Q: What does HSE06 on r²SCAN+rVV10 geometries give for wurtzite-structure Al0.67Sc0.33N containing 8.33 at.% zinc and 8.33 at.% titanium relative to total cations (unstressed, one Al24Sc16Ti4Zn4N48 SQS, uniform polarity inversion across the flat-layer hexagonal state)?
A: The theoretical band gap (at the transition state) is 2.0 eV.

Q: What does HSE06 on r²SCAN+rVV10 geometries give for C-doped Pca2₁ Hf0.5Zr0.5O2 with C substituting on 1.56% of the anion sublattice and compensating O vacancies on 1.56% of O sites (0 GPa, Hf16Zr16CO62 quasirandom supercell, single configuration) (remark: not checked against measurements)?
A: The theoretical band gap (counting any defect levels) is 3.7 eV.

Task: estimate the HSE06 on r²SCAN+rVV10 geometries result for monoclinic HfO2, space group P21/c, doped with scandium (12.5% of cation sites) and containing 3.12% compensating oxygen vacancies (in-plane lattice fixed to the polar phase's (001) plane at 0% biaxial strain, most stable orientation of this phase, one Hf28Sc4O62 special quasirandom structure) (remark: not checked against measurements).
Answer: theoretical band gap (counting any defect levels) 5.2 eV

Q: What does HSE06 on r²SCAN+rVV10 geometries give for Hf0.5Zr0.5O2 + 6.25 at.% La + 6.25 at.% P (cation basis), orthorhombic Pbca, antipolar (0 GPa, Hf14Zr14La2P2O64 quasirandom supercell, single configuration) (remark: not checked against measurements)?
A: The theoretical band gap (counting any defect levels) is 5.2 eV.

Task: estimate the HSE06 on r²SCAN+rVV10 geometries result for cation-codoped polar orthorhombic HfO2 containing Si (3.12% of cation sites) and Ti (3.12% of cation sites) (0 GPa, Hf30SiTiO64 quasirandom supercell, single configuration) (remark: not checked against measurements).
Answer: theoretical band gap (counting any defect levels) 4.7 eV

Q: What does HSE06 on r²SCAN+rVV10 geometries give for (Mg, W) co-doped monoclinic ZrO2 (P21/c) with 3.12% Mg and 3.12% W on the cation sites (0 GPa, Zr30MgWO64 quasirandom supercell, single configuration) (remark: not checked against measurements)?
A: The theoretical band gap (counting any defect levels) is 3.8 eV.

Task: estimate the r²SCAN+rVV10 result for Pbca Hf0.5Zr0.5O2 with 6.25% Si cation-site substitution and 1.56% uncompensated O-site vacancies (0 GPa, Hf15Zr15Si2O63 quasirandom supercell, single configuration) (remark: not checked against measurements).
Answer: theoretical band gap (counting any defect levels) 1.7 eV

Q: What does HSE06 on r²SCAN+rVV10 geometries give for ZrO2 in space group Pca2₁ (No. 29) ((011) film biaxially strained by +2%, P reversal in 32 f.u., lowest path found, path unconstrained)?
A: The theoretical band gap (at the transition state) is 5.5 eV.

Q: What does PBEsol give for tetragonal HfO2:Sc,V (P42/nmc, 3.12% Sc and 3.12% V relative to all cations) (0 GPa, Hf30ScVO64 quasirandom supercell, single configuration) (remark: not checked against measurements)?
A: The theoretical band gap (counting any defect levels) is 2.5 eV.

Task: estimate the r²SCAN+rVV10 result for polar orthorhombic (Pca21) Hf0.5Zr0.5O2 with Sr on 6.25% of the cation sites and Nb on 12.5% of the cation sites (stress-free, one quasi-random Hf13Zr13Nb4Sr2O64 cell) (remark: not checked against measurements).
Answer: theoretical band gap (counting any defect levels) 3.5 eV

Q: What does r²SCAN+rVV10 give for layered hexagonal AlN alloyed with Be and Ti (8.33% and 8.33% of the cation sublattice, respectively), flat layers imposed (0 GPa, Al40Be4Ti4N48 quasirandom supercell, single configuration) (remark: the same calculation in HSE06 missed its lab check)?
A: The theoretical band gap (counting any defect levels) is 1.5 eV.

Task: estimate the HSE06 on r²SCAN+rVV10 geometries result for an α-In2Se3-type Ga2S2Se monolayer ordered S-Ga-S-Ga-Se upward (polar form = fourfold metal below, reversed form = fourfold metal above, evaluated at the polar form's lattice) (remark: not checked against measurements).
Answer: theoretical band gap 2.9 eV

Task: estimate the HSE06 on r²SCAN+rVV10 geometries result for a parallel bilayer of Bi2Se3 in AbCaB AbCaB stacking (sites lettered from the bottom, anions in capitals) (remark: not checked against measurements).
Answer: theoretical band gap 1.2 eV

Task: estimate the PBEsol result for (Y,Ta)-codoped Hf0.5Zr0.5O2 in the non-polar Pbcn phase, with Y on 6.25% and Ta on 6.25% of cation sites (in-plane lattice fixed to the polar phase's (001) plane at 0% biaxial strain, most stable orientation of this phase, one Hf14Zr14Y2Ta2O64 special quasirandom structure) (remark: not checked against measurements).
Answer: theoretical band gap (counting any defect levels) 4.1 eV

Task: estimate the r2SCAN result for cation-deficient rocksalt ZnO with 2.08% Si and 2.08% compensating vacancies on the cation sublattice (0 GPa, Zn46SiO48 quasirandom supercell, single configuration) (remark: the same calculation in HSE06 missed its lab check).
Answer: theoretical band gap (counting any defect levels) 1.6 eV

Task: estimate the PBEsol result for layered hexagonal GaN with its layers held flat and P on 2.08% of the anion sites (relaxed lattice, Ga48PN47 simulation cell) (remark: the same calculation in HSE06 missed its lab check).
Answer: theoretical band gap (counting any defect levels) 1.3 eV